Computed values

1. calcium fluoride(010) (space group Pmc2₁), 8.3-Å-thick slab: r²SCAN CBM depth below vacuum 1.93 eV
2. Sb₄SeTe₅ (space group P2/m), 2D sheet, 1 ML: HSEsol CBM depth below vacuum 4.36 eV